Formula  Space group  Functional  Remark  Result
Li2Mg5S6  P42/nmc  r2SCAN  -  theoretical density 1.99 g cm⁻³; ΔE vs. competing phases 42 meV/atom; energy of cohesion 3.86 eV/atom
Hf₆IrSb₂  P6̄2m  r2SCAN  -  bulk modulus 138 GPa
Pt(111) deposited on PbBr₂(001)  -  r2SCAN+rVV10 with HSE06 band edges  this method failed a lab check: a barrier's change between two metals on one substrate  n-type Schottky barrier 1.40 eV; p-type Schottky barrier 2.11 eV
PtSi–BeTe(001) interface  -  r2SCAN  -  interface energy 0.995 J/m2